homogeneous gas-phase protolytic reaction between BBr3 and (CH3)3CNH2 producing BBr2NHC(CH3)3 and HBr | ωB97X-D3(BJ) | internuclear separation of the reacting B–Br bond in the first reactant 1.89 Å | MBO(B–Br) for the reacting bond in the first reactant 1.38 | Hirshfeld stockholder charge of the first reactant's boron atom 0.09 e | reacting H-N bond distance in reactant 2 1.02 Å | Mayer bond order of the second reactant's reacting hydrogen–nitrogen bond 0.99